Computed values

* Hg2(H4TeO6)(H6TeO6)·2H2O (space group P-1, #2): r2SCAN+rVV10 ΔHf -0.99 eV atom⁻¹